CH2OH* -> HCHO* + H* on RhSi(011) with the MnP structure, Si-terminated, in the b < a < c setting was studied in optB88-vdW//rev-vdW-DF2 (remark: not checked against measurements), where its energy of reaction with all species adsorbed separately equals -0.47 eV.
Within r²SCAN on r²SCAN+rVV10 geometries, the reaction Na-O + H2O → Na-OH + H-O of one molecule with one Na-O bond in a-Na2Si2O5 (single 2.48 Å bond chosen for low E_TS, 4 O around the attacked Na, 1 Si and 3 Na around the leaving O, whose other bonds make 96°, 120° and 121° with this one) (remark: the same calculation in r2SCAN+rVV10 missed its lab check on reaction energies; a learned potential made the glass; other bonds change too; the search is unsure in glasses with a metal; includes a lasting rearrangement of the glass) is found to have a ΔE_rxn (vs. free molecule + empty glass, negative = favourable) of -0.64 eV.
the reaction Ni(tmeda)Cl2* → Ni(tmeda)Cl* + Cl* on Ni-terminated δ-Ni2Si(100) (axes b < a < c) (tmeda: tetramethylethylenediamine) was studied in r²SCAN+rVV10//rev-vdW-DF2 (remark: this method puts whole depositions too far uphill; may be bound too weakly, as this method favours another spin), where its energy of reaction with all species adsorbed separately equals -1.44 eV.
Within ωB97M-V//r²SCAN+rVV10, the reaction [C2H3O2]* + Ru(chd)(CO)3 → [C2H3O2]Ru(chd)(CO)2* + CO (Ru(chd)(CO)3 = tricarbonyl(1,3-cyclohexadiene)ruthenium) at a full inhibitor layer of acetic acid (bound by AcOH + OH* → C2H3O2* + H2O; 0.7 per nm²) on methyl-functionalized amorphous SiO2 (model of SiOCH) with 2.8 Si-CH3/nm² and 1.4 OH/nm² (slab cell with a surface area of 1.45 nm²) (remark: not checked against measurements; one patch of a glass that a learned potential made; the slab may have a lower form) is found to have an E(adsorbed products) − E(separated reactants) of 0.76 eV and an overall energy change of reaction from isolated reactants to isolated products of 0.88 eV.
the reaction SiF* + H* → HF* + Si* on Si/Ti-terminated Ti5Si3(0001) was studied in RPBE//rev-vdW-DF2 (remark: not checked against measurements; its magnetic state may differ from rev-vdW-DF2's; the program warned about an electronic state), where its energy of reaction with all species adsorbed separately equals 2.12 eV.
the elementary step AlH2(acac)* → AlH2* + acac* over the Cu(111) slab (acac: acetylacetonate) was studied in r²SCAN+rVV10//rev-vdW-DF2 (remark: this method puts whole depositions too far uphill), where its energy of reaction with all species adsorbed separately equals 1.85 eV.
Within r²SCAN+rVV10, the reaction O-H* + Ta(NMe2)5 → O-Ta(NMe2)4* + HNMe2 (Ta(NMe2)5 = pentakis(dimethylamido)tantalum) on O-covered TiN(111) (1 ML O in the sites the next N layer would occupy), 1/3 of the O carrying H (slab cell with a surface area of 0.93 nm²) (remark: not checked against measurements; crowded by its periodic images) is found to have an overall energy change of reaction from isolated reactants to isolated products of -0.93 eV.
the reaction Al(CH3)(Cp)* → Al(CH3)* + (Cp)* on Al-terminated RuAl(100) was studied in rev-vdW-DF2 (remark: this method puts whole depositions too far uphill), where its energy of reaction with all species adsorbed separately equals 0.36 eV.
Within r²SCAN on r²SCAN+rVV10 geometries, the reaction Si-C + NH3 → Si-NH2 + H-C of one molecule with one Si-C bond in Si46N32C26H28 model of a-SiCN:H at 21 at% H (mean from a sample of 3 typical bonds) (remark: the same calculation in r2SCAN+rVV10 missed its lab check on reaction energies; the glass is a bond-switching model; this glass's gap and easiest reactions may be those of defects; many such bonds gave no path) is found to have a ΔE_rxn (vs. free molecule + empty glass, negative = favourable) of 0.69 eV.
the transfer of one N(CH3)2 group from adsorbed Ta(N(CH3)2)3 to the Si-terminated TaSi2(10-12) surface to leave adsorbed Ta(N(CH3)2)2 was studied in RPBE//rev-vdW-DF2 (remark: this method puts whole depositions too far uphill), where its energy of reaction with all species adsorbed separately equals -0.43 eV.
the reaction MoCp(CO)(NO)* → MoCp(CO)* + NO* on Mo(111) was studied in r²SCAN+rVV10//rev-vdW-DF2 (remark: this method puts whole depositions too far uphill), where its energy of reaction with all species adsorbed separately equals -0.05 eV.
Within HSE06-D3(BJ)//r²SCAN+rVV10, the reaction NH2* + aniline → NHPh* + NH3 on amorphous Si2N2O with 1.7 NH2, 3.4 OH and 3.4 NH per nm² (1.18 nm² cell) (remark: not checked against measurements; its edge-sharing tetrahedra may be unusually reactive; one patch of a glass that a learned potential made; the slab has a lower form) is found to have an E(adsorbed products) − E(separated reactants) of -0.69 eV, an overall energy change of reaction from isolated reactants to isolated products of -0.28 eV and an energy of desorption of the volatile product of 0.40 eV.